a collision-limit estimate on ωB97M-V//PBE0-D3(BJ) run on gas-phase reaction AlH2(NMe2) → AlH2 + NMe2 (remark: not checked against measurements) finished: log10 of an upper bound on the high-pressure rate constant in s⁻¹ at 200 °C = -25.4, log10 of an upper bound on the high-pressure rate constant in s⁻¹ at 300 °C = -17.7, log10 of an upper bound on the high-pressure rate constant in s⁻¹ at 400 °C = -12.3
r²SCAN ΔSCF on r²SCAN+rVV10 geometries run on OH-terminated α-cristobalite SiO2(101) bearing 4.9 single Si–OH groups per square nanometer, C atom (bonded to 3 H and C; 1.6 Å above the adsorbate-free surface's top heavy atom; one of 2 alike) of intact adsorbed GaEt3, adsorbed at a surface density of 0.61 × 10¹⁴ per cm² (remark: not checked against measurements) finished: ΔEB(C 1s) relative to C bound to 3 H and C in the free Ga(C2H5)3 molecule = -0.94 eV, initial-state part of the C 1s shift (relative to C bonded to 3 H and C in gaseous GaEt3) = -0.23 eV, final-state (screening) part of the C 1s shift (relative to C bonded to 3 H and C in gaseous GaEt3) = -0.71 eV